Simulation summary

non-crystalline InGaZnO$_{4}$ formed by cooling at 270 kelvin per picosecond, O atom (neighbours Zn at 1.92 Å (which has 4 O), Zn at 2.08 Å (4 O), In at 2.16 Å (5 O), In at 2.28 Å (5 O); 3.24 Å from the defect) at an O vacancy (charge +2; the missing O was bonded to 1 In, 1 Ga and 1 Zn; nearest metals In at 2.6 Å, Zn at 2.7 Å, Zn at 2.8 Å, Ga at 2.9 Å and In at 3.1 Å) by LAK on r²SCAN geometries (remark: such values missed their lab check; a learned potential made the glass; includes a lasting rearrangement of the glass; the sign means little, as η is near 1) → quadrupole coupling C_Q of ¹⁷O 2.18 MHz, field-gradient asymmetry η 0.89